DFT results

Crystal; Case; Method; Remark; Smallest-magnitude principal value of the ¹³⁹La hyperfine tensor [MHz]; Lanthanum-139 principal hyperfine constant A2 (second largest in magnitude) [MHz]; Largest-magnitude principal value of the ¹³⁹La hyperfine tensor [MHz]
A-type La2O3; point defect Co_La, charge 0, spin 2, about Cs symmetry, nucleus: La with 7 O at 2.37 to 2.83 Å, 3.95 Å from the atom with the most spin, mean of 2 alike; HSE06; "hardly checked against measurements for such a metal; the isotropic part lacks core polarization"; 3.23; 3.53; 5.37